DFT results

formula	case	functional	remark	ΔE_sol per Ca, B1 CaO → m-HfO₂ [eV per Ca]	doping-induced change in the vacuum level difference (dopant-side surface minus opposite surface) [eV]
freestanding (101)-oriented tetragonal Hf₀.₅Zr₀.₅O₂ (P42/nmc) thin film with a thickness of 6 cation layers	indexed on a 3.6 × 3.6 × 5.2 Å cell, Hf and Zr in alternate planes, bare, doped with 1 Ca for Hf and 1 O vacancy per 45 Å² cell, dopants in the outermost cation layer	PBEsol on r2SCAN+rVV10 geometries	not checked against measurements; the doped film is only metastable	-1.449	-0.49